Simulation summary

YHBr2 in P63/mmc, +2.4% biaxial strain in the (0001) plane by DFT-LDA => E_strained − E_unstrained 9.080 meV per atom, average in-plane stress (tensile positive) 2.838 GPa
Cr4NiGaS8 in F-43m by DFT (PBEsol) => ΔEf -0.7 eV atom⁻¹